Calculated properties

FeCoAs₄ (P2/m, #10) by r2SCAN -> electronic DOS at the Fermi energy normalised by its emptier-side mean 0.34, avg. density of states g(E) (emptier side) 0.35 per eV per atom
LaRhSb (Pnma) by r2SCAN -> electronic DOS at the Fermi energy normalised by its emptier-side mean 1.45, avg. density of states g(E) (emptier side) 0.52 per eV per atom
LaRhTe (Pnma) by r2SCAN -> electronic DOS at the Fermi energy normalised by its emptier-side mean 0.060, avg. density of states g(E) (emptier side) 0.47 per eV per atom
WRu₃Ga₂ (P-3m1, #164) by r2SCAN -> electronic DOS at the Fermi energy normalised by its emptier-side mean 0.33, avg. density of states g(E) (emptier side) 0.45 per eV per atom